{"compound": "amorphous HfO2 film surface with an areal OH density of 6.7/nm²", "system": "reaction Hf(NMe2)4 → HfC8H24N4(H)* (in which the surface's O-H bond parts, with what it took from the surface in brackets; Hf(NMe2)4 = tetrakis(dimethylamido)hafnium) at a full inhibitor layer of (3-aminopropyl)triethoxysilane (bound by APTES + H* → SiC7H18NO2* + C2H6O; 1.7 per nm²), less one molecule per cell,, 1.19 nm² slab cell, gas phase at 10 Pa", "method": "transition-state theory on rev-vdW-DF2//r2SCAN+rVV10", "remark": "not checked against measurements; from a constrained structure, not a true saddle; one patch of a glass that a learned potential made; the reference layer relaxed to a lower form; with estimated vibrations", "log10 of the first-order rate constant for reaction of the adsorbed species, in s⁻¹, at 250 °C": 9.3}
{"compound": "clean (111) surface of copper", "system": "reaction Ru(PhEt)(Et-chd) → Ru(PhEt)* + Et-chd* (Ru(PhEt)(Et-chd) = (1-ethyl-1,4-cyclohexadiene)(ethylbenzene)ruthenium) at a full inhibitor layer of acetylacetone (enol) (bound by Hacac → C5H7O2* + ½ H2; 2.7 per nm²), 1.48 nm² slab cell, gas phase at 10 Pa", "method": "transition-state theory on rev-vdW-DF2//r2SCAN+rVV10", "remark": "not checked against measurements; a spectator ligand has slipped on or left its metal; an unconfirmed saddle; the inhibitors move aside, over an unknown barrier; with estimated vibrations", "log10 of the first-order rate constant for reaction of the adsorbed species, in s⁻¹, at 250 °C": -10.3}
{"compound": "amorphous SiO2 with 4.1 OH per nm²", "system": "reaction O-[C6H15Si]* + HfCl4 → O-HfCl3* + [C6H15Si]Cl at a full inhibitor layer of (tert-butyl)(dimethylamino)dimethylsilane (bound by SiMe2(tBu)(NMe2) + H* → SiC6H15* + C2H7N; 2.1 per nm²), 1.45 nm² cell, gas at 10 Pa", "method": "transition-state theory on HSE06-D3(BJ)//r2SCAN+rVV10", "remark": "not checked against measurements; one patch of a glass that a learned potential made; the slab has a lower form; with estimated vibrations", "log10 of the first-order rate constant for reaction of the adsorbed species, in s⁻¹, at 250 °C": -11.0}